Simulation summary

When rutile TiO2 with 1 Ti replaced by V and 1 O by N in a supercell of 8 formula units (lowest-energy configuration in the search, zero-stress geometry, symmetry Cm, a ≤ b along the parent rutile axes) is calculated with PBEsol (remark: not checked against measurements; the cell is polar, so this may be a frozen ferroelectric's response; undoped rutile TiO2 comes out much too soft; includes local shifts around the defects), the polarization estimated from nominal ionic charges is 22.2 μC/cm². When the gas-phase ion-pair formation e⁻ + AlH2(hmds) → AlH2⁺ + hmds⁻ + e⁻ (hmds: bis(trimethylsilyl)amido) is calculated with ωB97M-V//ωB97X-D3(BJ) (remark: not checked against measurements), the thermochemical threshold at 0 K is 9.21 eV. When the band of the symmetric Ge-H stretch of GeH3 bonded to Ge (one mode per cell) at the reacting site after the step GeH4(g) → GeH3* + H* (at neighbouring atoms of two dimers in one row (bare Ge and bare Ge)) on clean (2 × 1) Si(001) surface (A_cell = 2.4 nm²) is calculated with PBEsol (remark: the product may have lower forms), the harmonic normal-mode frequency is 2071 cm⁻¹. When a vacuum-separated HfO2 (100) slab containing 4 cation planes and constructed from the non-centrosymmetric orthorhombic structure (space group Pca2_1) (c-axis polarization, substitution of 2 F for one O on both sides of the slab (2 per side, cell area 25 Å²)) is calculated with r2SCAN+rVV10 (remark: not checked against measurements), the percent change in the distance between cation planes 1 and 2 with respect to the bulk (counting inward from each surface and averaging the two) is 0.9 % and the percent change in the distance between cation planes 2 and 3 with respect to the bulk (counting inward from each surface and averaging the two) is 0.0 %. We ran ωB97X-D3(BJ) on the reactant adduct in the vapor-phase ligand-exchange step CrO2Cl2 + AlH3 → CrH(O)2Cl + AlH2Cl (singlet state) and found that its Al–Cl distance (bond formed in the reaction) is 4.67 Å and its Mayer bond order of the Al–Cl bond formed in the reaction is 0.00. We ran LAK on the lutetium rhenium carbide Lu2ReC2 (space group Pnma) (relaxed using the r2SCAN functional, b the shortest axis and c the longest) and found that its average Fermi velocity is 4.38 ×10⁵ m/s. We ran a collision-limit estimate on ωB97M-V//PBE0-D3(BJ) on the gas-phase reaction SiCl4 → SiCl3 + Cl (remark: not checked against measurements) and found that its log10 of an upper bound on the high-pressure rate constant in s⁻¹ at 200 °C is -33.1, its log10 of an upper bound on the high-pressure rate constant in s⁻¹ at 300 °C is -24.3 and its log10 of an upper bound on the high-pressure rate constant in s⁻¹ at 400 °C is -18.0. When the reaction N-SiH2Cl* + NH3 → N-SiH2(NH2)* + HCl (co-reactant's ligand exchange; following N-H* + SiH2Cl2 → N-SiH2Cl* + HCl; the grafted Si is bonded to one NH of the surface) on β-Si3N4(0001) substrate with reactive-site densities of 6.0 NH2/nm² and 6.0 NH/nm² (lateral cell area of 1.50 nm²) is calculated with r2SCAN+rVV10, the zero-point vibrational contribution to the activation energy out of the adsorbed precursor state is 0.02 eV, the ZPE correction to the apparent activation barrier, measured from the separated reactants is 0.09 eV, the zero-point energy correction to the adsorption energy before reaction is 0.07 eV and the difference in zero-point energy between the separated products and the separated reactants (products minus reactants) is -0.07 eV. When the band of the O-H stretch of OH bonded to three Zn (6 modes per cell) on hydroxylated (0001)-oriented wurtzite ZnO surface with 5.6 × 10¹⁴ bridging OH/cm² (A_cell = 1.1 nm²) is calculated with rev-vdW-DF2 (remark: not checked against measurements; the slab has an unscreened polarization field), the IR intensity per cell from the dynamic dipole normal to the surface is 5.0 km/mol. We ran PBEsol on r2SCAN+rVV10 geometries on a shorted capacitor of tetragonal (P4mm) KNbO3 (001) between NiO2-ended LaNiO3(001) electrodes (17 cation planes thick, ending in KO, cubic perovskite LaNiO3 strained to fit the film, abrupt single-domain model) (remark: the same calculation in r2SCAN+rVV10 missed its lab check; sensitive to spin; carriers spilled into the film in r2SCAN+rVV10, so barriers and fields reflect a pinned band edge, not the interface; includes any change in the interface's bonding) and found that its change in the interfacial barrier EC − EF on ferroelectric switching (P away from minus toward the electrode) is 0.60 eV. When Si(OEt)4 adsorbed on bare Pt(111) (not dissociated, surface concentration 0.94E14 cm-2) is calculated with r2SCAN+rVV10, the energy cost of deforming the surface to its adsorbed geometry is 0.02 eV, the deformation energy of the adsorbate is 0.18 eV, the interaction energy of the deformed adsorbate and surface is -1.75 eV and the ΔEc,nl on adsorption (nonlocal dispersion term) is -1.02 eV. We ran HSE06 on r2SCAN geometries on an O atom (bonded to 4 In; 3.99 Å from the defect) at interstitial H (charge -1; as H on metal; nearest metals Zn at 1.8 Å, In at 2.0 Å, In at 2.1 Å, Zn at 3.2 Å and In at 3.3 Å) in amorphous In-Ga-Zn oxide (In:Ga:Zn = 10:1:1) (remark: such values missed their lab check; a learned potential made the glass; usually not the lowest form at this charge) and found that its ¹⁷O C_Q is -0.95 MHz.